Simulation summary

formula  space group  system  method  remark  ionization potential [eV]
Rb2PdCl3I(110) surface  Amm2  8.2 Å film  HSE06  -  6.12
Li9BiSb2  Immm  (001) surface, 6.9 Å film  r²SCAN  -  4.10
germanium telluride (GeTe)  R-3m  two-dimensional (2D) nanosheet, 3 layers  r2SCAN+SOC  -  4.04
calcium pyrotantalate (Ca2Ta2O7)  C2/m  (110) surface, 5.4 Å film  r²SCAN  -  7.10
strontium indium phosphide Sr3In2P4  Pnnm  (001) surface, 4.3 Å film  GGA-PBEsol  -  3.79
B1 sodium hydride(001) surface  -  7.2 Å film  r2SCAN+D3(BJ)  -  4.38
MgAg2SiTe4(100) surface  I-42m  12.6 Å film  HSE06  -  6.00
PdSeS  P3m1  two-dimensional (2D) nanosheet, 1 layer  rev-vdW-DF2  doubtful  5.66